First-principles data

V2TiN (100) surface [P4/nmm, tetragonal], film thickness 6.0 Å; HSE06 hybrid DFT; work function 3.37 eV
Au2CoSc3 [P4/mmm, tetragonal], Zr dopant on a Sc site (13-fold site), substituted fraction x = 1/12; PBEsol+DMFT; largest lasting moment of a d shell in the paramagnet 0.435 μB; largest instantaneous moment of a d shell 1.496 μB
ScGeNbO6 [P4_2nm, tetragonal], neutral Ge-site vacancy, 36 atoms/cell; GGA-PBEsol (remark: doubtful: the cell isn't fully relaxed); net spin moment of the cell 2.89 μB; largest spin moment on one atom 0.570 μB
InGaAs2 [R-3m], (11-20) surface, 5.8 Å film; HSE06 hybrid DFT; density of states within about 0.2 eV of the Fermi level 0.285 states/eV per atom